Relaxed structures from a DFT study of Tc on Zr's site in ZrO2 (P21/c)

They can include metastable forms and reference structures, such as a clean host or a free molecule. Learned potentials proposed many of the starting structures, and made any amorphous part.

A periodic cell (O96TcZr47, charge -2, net moment 1 μB), relaxed in HSE06:
144
Lattice="-4.2917 -10.4497 -5.2508 4.2917 -10.4497 5.2508 -11.1685 5.2249 5.2802" pbc="T T T"
Zr -3.396 -10.258 -3.74
O -4.955 -9.119 -2.714
O -4.511 -11.775 -2.456
O -4.487 -6.587 -2.499
O -2.614 -14.768 -1.836
O -7.78 -9.556 -1.812
O -2.609 -9.559 -1.833
O -2.622 -4.366 -1.833
Zr -6.066 -10.676 -1.502
Zr -6.038 -5.442 -1.523
Zr -3.821 -13.285 -1.101
Zr -8.961 -8.058 -1.081
Zr -3.809 -8.077 -1.097
O -2.098 -17.385 -0.779
O -7.266 -12.17 -0.772
O -2.109 -12.163 -0.783
O -12.383 -6.952 -0.774
O -2.097 -6.962 -0.79
O -7.244 -6.943 -0.78
O -0.211 -19.62 -0.053
O -5.38 -14.401 -0.123
O -0.227 -14.409 -0.128
O -10.516 -9.189 -0.107
O -5.382 -9.185 -0.101
O -0.218 -9.189 -0.118
O -10.518 -3.968 -0.109
O -5.373 -3.955 -0.112
O -0.223 -3.984 -0.128
O -10.063 -6.501 0.149
O -4.915 -6.496 0.127
O -4.937 -11.724 0.153
O -3.048 -13.962 0.795
O -8.195 -8.733 0.817
O -3.055 -8.744 0.803
O -13.316 -3.563 0.806
O -8.197 -3.508 0.815
O -3.038 -3.509 0.796
Zr -1.317 -18.105 1.096
Zr -6.505 -12.859 1.117
Zr -1.331 -12.845 1.106
Zr -11.646 -7.622 1.118
Zr -6.482 -7.616 1.112
Zr -1.336 -7.621 1.106
Zr -11.652 -2.404 1.115
Zr -6.477 -2.395 1.108
Zr -1.324 -2.336 1.054
Zr -4.227 -15.462 1.536
Zr 0.911 -15.462 1.522
Zr -4.25 -10.237 1.547
Zr -9.395 -5.009 1.546
Zr -4.238 -4.992 1.519
Zr 0.908 -4.989 1.518
Zr -4.241 0.227 1.533
Zr -9.399 -10.234 1.553
Zr 0.925 -10.224 1.552
O -2.521 -16.566 1.843
O -2.543 -11.361 1.848
O -7.677 -6.117 1.841
O -2.53 -6.119 1.83
O -7.683 -0.893 1.84
O -7.686 -11.351 1.854
O -12.813 -6.133 1.876
O -2.542 -0.888 1.856
O -5.792 -14.334 2.514
O -0.647 -14.337 2.493
O -10.953 -9.101 2.526
O -5.811 -9.109 2.521
O -0.703 -9.109 2.498
O -10.954 -3.889 2.528
O -5.806 -3.887 2.513
O -0.647 -3.871 2.499
O -5.811 1.347 2.514
O -0.206 -11.79 2.748
O -5.349 -6.574 2.75
O -5.341 -17.022 2.77
O -10.506 -11.768 2.783
O -5.363 -11.799 2.778
O -10.488 -6.568 2.781
O -0.206 -6.569 2.751
O -10.505 -1.353 2.776
O -5.363 -1.348 2.765
O -8.614 -14.781 3.426
O -3.468 -14.78 3.436
O -8.63 -9.564 3.44
O -3.486 -9.568 3.436
O 1.618 -9.525 3.416
O -8.627 -4.338 3.441
O -3.477 -4.331 3.42
O -8.636 0.903 3.428
Zr -6.923 -15.905 3.735
Zr -1.759 -10.672 3.734
Zr -6.916 -5.461 3.743
Zr -1.763 -5.445 3.726
Zr -6.934 -0.212 3.736
Zr -12.073 -10.681 3.76
Zr -6.935 -10.696 3.759
Zr -12.069 -5.457 3.756
Zr -12.068 -0.234 3.755
Zr 0.487 -8.075 4.15
Zr -9.874 -13.35 4.19
Zr -4.669 -13.29 4.169
Zr 0.558 -13.249 4.16
Zr -9.821 -8.063 4.179
Zr -4.679 -8.064 4.165
Zr -9.824 -2.844 4.179
Zr -4.679 -2.849 4.174
Zr -9.872 2.436 4.18
O 2.221 -12.188 4.444
O -8.13 -12.181 4.485
O -2.962 -12.169 4.473
O -8.098 -6.974 4.454
O -2.958 -6.951 4.453
O -8.121 -1.71 4.469
O -1.098 -9.182 5.138
O -6.247 -3.967 5.138
O -6.235 -9.198 5.151
O -10.934 -11.723 5.406
O -5.788 -11.732 5.4
O -0.634 -11.714 5.386
O -10.944 -6.506 5.402
O -5.784 -6.501 5.361
O -0.644 -6.478 5.389
O -10.936 -1.283 5.406
O -5.788 -1.272 5.396
O -10.788 3.821 5.547
O -9.057 -8.758 6.063
O -3.912 -8.727 6.056
O 1.222 -8.712 6.072
O -9.054 -3.507 6.06
O -3.911 -3.519 6.051
O -9.018 1.667 6.056
Zr -7.337 -7.622 6.392
Zr -2.199 -7.606 6.36
Zr -7.351 -2.373 6.378
Zr -5.106 -10.224 6.807
Zr -5.152 -5.026 6.829
O -8.559 -6.154 7.012
O -8.55 -11.372 7.112
O -3.362 -6.098 7.08
O -8.557 -0.905 7.123
O -6.695 -9.131 7.783
O -6.652 -3.8 7.751
O -6.064 -6.617 7.947
Tc -7.776 -5.385 8.767

A periodic cell (O96TcZr47, charge -3, net moment 2 μB), relaxed in HSE06:
144
Lattice="-4.2917 -10.4497 -5.2508 4.2917 -10.4497 5.2508 -11.1685 5.2249 5.2802" pbc="T T T"
Zr -3.405 -10.241 -3.746
O -4.982 -9.11 -2.693
O -4.516 -11.773 -2.457
O -4.484 -6.576 -2.518
O -2.619 -14.777 -1.83
O -7.793 -9.56 -1.801
O -2.629 -9.556 -1.846
O -2.638 -4.366 -1.843
Zr -6.065 -10.663 -1.501
Zr -6.045 -5.444 -1.535
Zr -3.812 -13.277 -1.103
Zr -8.969 -8.051 -1.087
Zr -3.814 -8.065 -1.092
O -2.081 -17.42 -0.827
O -7.26 -12.177 -0.793
O -2.102 -12.151 -0.802
O -2.107 -6.95 -0.822
O -12.398 -6.943 -0.798
O -7.251 -6.946 -0.783
O -0.276 -9.132 -0.22
O -5.374 -14.403 -0.137
O -0.238 -14.407 -0.149
O -10.523 -9.182 -0.125
O -5.396 -9.18 -0.086
O -10.506 -3.96 -0.14
O -0.232 -3.967 -0.13
O -5.372 -3.949 -0.131
O -0.157 -19.539 0.023
O -4.935 -11.719 0.143
O -10.075 -6.487 0.123
O -4.929 -6.49 0.123
O -3.046 -13.944 0.792
O -3.058 -8.732 0.795
O -13.278 -3.569 0.792
O -8.207 -3.468 0.816
O -3.047 -3.493 0.788
O -8.229 -8.702 0.855
Zr -1.307 -18.108 1.083
Zr -6.502 -12.857 1.098
Zr -1.309 -12.819 1.075
Zr -1.3 -7.655 1.088
Zr -11.654 -7.606 1.1
Zr -6.505 -7.584 1.145
Zr -11.648 -2.398 1.093
Zr -6.473 -2.379 1.096
Zr -1.313 -2.342 1.071
Zr -4.223 -15.455 1.517
Zr 0.902 -15.44 1.496
Zr -9.407 -10.254 1.537
Zr -4.254 -10.224 1.542
Zr -9.393 -4.991 1.521
Zr -4.248 -4.995 1.529
Zr 0.914 -4.988 1.506
Zr -4.239 0.234 1.52
Zr 1.191 -10.345 1.555
O -2.518 -16.548 1.824
O -2.541 -11.35 1.82
O -7.671 -11.334 1.818
O -2.519 -6.121 1.814
O -7.661 -6.034 1.81
O -7.682 -0.879 1.83
O -2.532 -0.87 1.835
O -12.809 -6.115 1.855
O -5.797 -14.333 2.491
O -0.656 -14.333 2.479
O -10.959 -9.096 2.504
O -5.826 -9.109 2.527
O -0.696 -9.099 2.492
O -10.952 -3.878 2.483
O -5.805 -3.863 2.51
O -0.64 -3.864 2.49
O -5.809 1.356 2.499
O -0.195 -11.806 2.712
O -10.482 -6.562 2.747
O -5.356 -6.562 2.746
O -0.182 -6.564 2.73
O -5.355 -1.33 2.747
O -5.349 -17.016 2.751
O -10.525 -11.827 2.756
O -5.364 -11.799 2.762
O -10.516 -1.341 2.763
O -8.643 -14.791 3.402
O -3.477 -14.785 3.431
O -3.485 -9.566 3.419
O -3.468 -4.331 3.414
O -8.639 0.91 3.431
O -8.729 -9.716 3.485
O 1.59 -9.634 3.472
O -8.686 -4.355 3.475
Zr -6.93 -15.895 3.713
Zr -12.069 -10.679 3.744
Zr -1.732 -10.648 3.682
Zr -1.759 -5.457 3.7
Zr -12.059 -5.427 3.741
Zr -12.077 -0.213 3.737
Zr -6.938 -0.213 3.727
Zr -6.944 -10.694 3.751
Zr -7.026 -5.491 3.846
Zr 0.535 -13.263 4.132
Zr -9.816 -8.064 4.119
Zr -4.696 -8.051 4.149
Zr 0.486 -8.091 4.117
O -7.943 -7.287 4.139
Zr -4.687 -2.848 4.148
Zr -9.879 -13.354 4.187
Zr -4.657 -13.27 4.153
Zr -9.861 -2.815 4.176
Zr -9.888 2.439 4.174
O -8.106 -12.222 4.448
O -2.943 -12.165 4.447
O 2.246 -12.216 4.423
O -2.944 -6.959 4.433
O -8.107 -1.729 4.45
O -1.09 -9.177 5.125
O -6.225 -3.938 5.137
O -6.235 -9.209 5.162
O -5.701 -6.52 5.342
O -10.93 -11.69 5.385
O -5.783 -11.723 5.383
O -0.616 -11.703 5.36
O -10.916 -6.508 5.357
O -0.63 -6.484 5.364
O -5.789 -1.267 5.38
O -10.95 -1.243 5.38
O -10.8 3.83 5.551
O -3.906 -8.728 6.046
O -8.149 -5.725 6.003
O -3.912 -3.518 6.044
O -9.034 1.694 6.049
O 1.217 -8.695 6.069
O -9.12 -8.631 6.087
O -9.186 -3.323 6.142
Zr -7.367 -7.571 6.314
Zr -2.2 -7.608 6.34
Zr -7.374 -2.397 6.373
Zr -5.119 -10.205 6.802
Zr -5.159 -5.018 6.784
O -8.539 -11.321 7.057
O -3.385 -6.11 7.07
O -8.519 -0.84 7.086
O -6.691 -9.117 7.791
O -6.713 -3.891 7.754
O -6.19 -6.599 7.95
Tc -8 -5.624 8.48

A periodic cell (O96TcZr47, charge -4, net moment 1 μB), relaxed in HSE06:
144
Lattice="-4.2917 -10.4497 -5.2508 4.2917 -10.4497 5.2508 -11.1685 5.2249 5.2802" pbc="T T T"
Zr -3.384 -10.197 -3.721
O -4.961 -9.106 -2.688
O -4.482 -11.751 -2.471
O -4.495 -6.585 -2.5
O -2.599 -14.736 -1.843
O -7.776 -9.549 -1.824
O -2.586 -9.516 -1.834
O -2.618 -4.329 -1.834
Zr -6.056 -10.686 -1.532
Zr -6.074 -5.469 -1.539
Zr -3.839 -13.269 -1.136
Zr -8.973 -8.073 -1.091
Zr -3.818 -8.066 -1.087
O -2.109 -17.334 -0.751
O -7.27 -12.148 -0.769
O -2.124 -12.133 -0.779
O -12.364 -6.938 -0.768
O -7.258 -6.95 -0.778
O -2.115 -6.94 -0.773
O -5.385 -14.376 -0.131
O -0.233 -14.374 -0.125
O -10.518 -9.193 -0.107
O -5.39 -9.182 -0.097
O -0.211 -9.177 -0.12
O -0.224 -4.052 -0.08
O -10.513 -3.971 -0.113
O -5.433 -3.975 -0.121
O -0.129 -19.496 0.029
O -4.938 -11.715 0.141
O -4.926 -6.503 0.121
O -10.051 -6.509 0.159
O -3.053 -13.958 0.779
O -8.194 -8.744 0.805
O -3.064 -8.744 0.798
O -13.241 -3.584 0.788
O -3.057 -3.591 0.754
O -8.206 -3.526 0.798
Zr -1.348 -2.316 0.863
Zr -1.301 -18.095 1.08
Zr -6.498 -12.836 1.109
Zr -1.344 -12.822 1.091
Zr -11.665 -7.61 1.119
Zr -6.49 -7.625 1.11
Zr -1.33 -7.631 1.107
Zr -11.638 -2.4 1.122
Zr -6.507 -2.399 1.122
Zr -4.233 -15.442 1.524
Zr 0.918 -15.446 1.523
Zr -4.263 -10.227 1.543
Zr -9.399 -5.015 1.545
Zr -4.239 -5.01 1.522
Zr 0.901 -4.987 1.529
Zr -4.223 0.214 1.52
Zr -9.409 -10.224 1.561
Zr 0.985 -10.204 1.616
O -2.538 -16.56 1.849
O -2.584 -11.362 1.843
O -2.541 -6.145 1.848
O -7.691 -0.923 1.848
O -7.696 -11.346 1.863
O -12.815 -6.13 1.893
O -7.688 -6.141 1.853
O -2.544 -0.892 1.874
O -0.675 -14.351 2.486
O -5.782 -14.313 2.503
O -10.949 -9.081 2.529
O -5.824 -9.101 2.518
O -0.768 -9.118 2.49
O -10.947 -3.901 2.528
O -5.8 -3.886 2.499
O -0.646 -3.884 2.513
O -5.804 1.343 2.505
O -0.274 -11.808 2.744
O -5.357 -6.58 2.739
O -0.203 -6.569 2.745
O -5.324 -17.026 2.775
O -5.373 -11.783 2.772
O -10.5 -11.721 2.805
O -10.485 -6.555 2.791
O -10.504 -1.385 2.775
O -5.361 -1.345 2.775
O 1.596 -9.403 3.335
O -8.571 -14.758 3.421
O -3.478 -14.778 3.428
O -3.509 -9.565 3.434
O -8.612 -9.523 3.432
O -8.608 -4.318 3.412
O -3.479 -4.329 3.413
O -8.613 0.882 3.397
Zr -6.921 -15.91 3.737
Zr -1.784 -10.662 3.729
Zr -1.754 -5.426 3.715
Zr -6.942 -0.214 3.739
Zr -12.07 -10.657 3.769
Zr -6.932 -10.675 3.763
Zr -6.917 -5.468 3.751
Zr -12.055 -5.45 3.769
Zr -12.058 -0.239 3.754
Zr 0.493 -8.068 4.143
Zr -9.853 -13.332 4.174
Zr -4.682 -13.287 4.16
Zr 0.409 -13.317 4.154
Zr -9.809 -8.037 4.205
Zr -4.686 -8.044 4.175
Zr -9.816 -2.851 4.181
Zr -4.673 -2.835 4.157
Zr -9.893 2.43 4.171
O -2.954 -6.946 4.449
O -2.994 -12.17 4.463
O -8.128 -12.145 4.497
O -8.138 -6.902 4.517
O -8.113 -1.707 4.476
O 1.799 -11.986 4.585
O -6.212 -9.199 5.144
O -1.081 -9.181 5.13
O -6.227 -3.954 5.106
O -5.775 -6.484 5.322
O -10.929 -11.665 5.403
O -5.782 -11.738 5.394
O -0.721 -11.721 5.406
O -10.951 -6.501 5.406
O -0.656 -6.446 5.389
O -10.924 -1.31 5.406
O -5.78 -1.273 5.413
O -10.739 3.915 5.509
O -3.888 -8.725 6.048
O -9.009 -3.538 6.023
O -3.873 -3.505 6.018
O -9.046 -8.784 6.061
O 1.237 -8.715 6.067
O -9.019 1.666 6.063
Zr -2.187 -7.597 6.355
Zr -7.336 -2.382 6.397
Zr -7.326 -7.614 6.489
Zr -5.094 -10.22 6.794
Zr -5.112 -4.988 6.787
O -8.57 -11.397 7.133
O -8.586 -6.185 7.137
O -3.305 -6.065 7.058
O -8.556 -0.919 7.142
O -6.507 -3.743 7.698
O -6.671 -9.249 7.761
O -5.879 -6.626 7.834
Tc -7.621 -6.392 8.984

A periodic cell (O96TcZr47, charge -4, net moment 1 μB), relaxed in HSE06:
144
Lattice="-4.2917 -10.4497 -5.2508 4.2917 -10.4497 5.2508 -11.1685 5.2249 5.2802" pbc="T T T"
Zr -3.41 -10.245 -3.724
O -4.987 -9.111 -2.684
O -4.489 -6.574 -2.495
O -4.534 -11.778 -2.442
O -2.62 -4.345 -1.851
O -2.612 -14.791 -1.814
O -7.793 -9.568 -1.812
O -2.636 -9.553 -1.835
Zr -6.071 -10.668 -1.483
Zr -6.062 -5.476 -1.491
Zr -3.834 -13.292 -1.096
Zr -8.966 -8.061 -1.087
Zr -3.843 -8.062 -1.065
O -2.062 -17.407 -0.811
O -7.276 -12.176 -0.781
O -2.157 -12.159 -0.804
O -12.368 -6.953 -0.761
O -7.247 -6.998 -0.775
O -2.106 -6.946 -0.808
O -0.236 -9.142 -0.223
O -5.396 -14.416 -0.125
O -0.208 -14.395 -0.119
O -10.526 -9.191 -0.128
O -5.393 -9.201 -0.072
O -10.511 -3.97 -0.146
O -5.379 -3.955 -0.116
O -0.224 -3.991 -0.099
O -0.162 -19.559 0.026
O -10.053 -6.497 0.135
O -4.948 -11.737 0.158
O -4.938 -6.508 0.158
O -3.062 -13.971 0.798
O -3.037 -8.746 0.792
O -13.285 -3.578 0.806
O -3.045 -3.508 0.786
O -8.252 -3.367 0.804
O -8.257 -8.721 0.859
Zr -1.301 -18.096 1.093
Zr -6.513 -12.851 1.112
Zr -1.323 -12.851 1.073
Zr -1.296 -7.661 1.089
Zr -11.617 -7.613 1.138
Zr -11.656 -2.388 1.103
Zr -6.484 -2.37 1.096
Zr -1.323 -2.351 1.074
Zr -6.614 -7.57 1.272
Zr -4.234 -15.469 1.53
Zr 0.915 -15.402 1.484
Zr 1.186 -10.392 1.461
Zr -4.255 -10.218 1.547
Zr -4.264 -5.011 1.539
Zr 0.923 -5.006 1.533
Zr -9.393 -4.95 1.479
Zr -4.235 0.227 1.515
Zr -9.426 -10.254 1.579
O -7.546 -5.79 1.595
O -2.543 -11.359 1.828
O -7.681 -11.329 1.836
O -2.512 -6.129 1.825
O -7.678 -0.855 1.822
O -2.54 -0.884 1.84
O -2.535 -16.576 1.852
O -12.808 -6.131 1.873
O -5.796 -14.33 2.494
O -0.656 -14.343 2.499
O -10.96 -9.094 2.499
O -5.79 -9.125 2.534
O -0.646 -9.129 2.456
O -10.962 -3.852 2.482
O -0.637 -3.875 2.504
O -5.799 -3.846 2.523
O -5.8 1.355 2.485
O -0.169 -11.818 2.707
O -0.181 -6.587 2.743
O -5.354 -17.022 2.757
O -10.521 -11.835 2.772
O -5.369 -11.791 2.769
O -10.448 -6.51 2.766
O -5.311 -6.524 2.791
O -10.514 -1.316 2.771
O -5.359 -1.329 2.753
O -8.626 -14.775 3.41
O 1.66 -9.629 3.356
O -3.462 -9.537 3.422
O -7.727 -7.432 3.364
O -8.643 -4.282 3.372
O -3.463 -4.323 3.42
O -8.624 0.913 3.433
O -3.487 -14.803 3.456
O -8.763 -9.74 3.554
Zr -6.934 -15.905 3.722
Zr -1.726 -10.646 3.664
Zr -1.77 -5.472 3.713
Zr -6.936 -0.211 3.727
Zr -6.953 -10.683 3.776
Zr -12.023 -10.634 3.769
Zr -7.057 -5.52 3.753
Zr -12.08 -5.448 3.75
Zr -12.078 -0.215 3.752
Zr -4.658 -13.253 4.145
Zr 0.526 -13.268 4.143
Zr 0.541 -8.119 4.094
Zr -9.85 -2.823 4.145
Zr -9.873 -13.359 4.207
Zr -4.743 -8.065 4.182
Zr -9.538 -7.879 4.183
Zr -4.702 -2.861 4.159
Zr -9.85 2.412 4.23
O -2.928 -12.161 4.428
O 2.249 -12.217 4.412
O -8.109 -12.234 4.464
O -2.98 -6.935 4.464
O -8.113 -1.707 4.466
O -6.188 -9.269 5.141
O -1.064 -9.173 5.098
O -6.253 -3.973 5.154
O -8.559 -6.178 5.294
O -10.919 -11.691 5.406
O -5.792 -11.743 5.396
O -0.615 -11.704 5.362
O -11.044 -6.502 5.366
O -5.864 -6.535 5.417
O -0.627 -6.492 5.368
O -10.929 -1.272 5.397
O -5.792 -1.278 5.399
O -10.806 3.82 5.582
O 1.249 -8.731 6.032
O -3.906 -8.716 6.058
O -9.05 -8.608 6.112
O -9.08 -3.467 6.055
O -3.927 -3.517 6.052
O -9.014 1.675 6.081
Zr -2.196 -7.605 6.334
Zr -7.357 -2.396 6.374
Zr -7.435 -7.36 6.647
Zr -5.134 -10.19 6.797
Zr -5.159 -5.016 6.798
O -8.537 -11.315 7.069
O -3.38 -6.107 7.075
O -8.532 -0.888 7.11
O -6.681 -9.082 7.833
O -6.712 -3.899 7.785
O -6.043 -6.554 8.094
Tc -7.904 -5.612 8.494
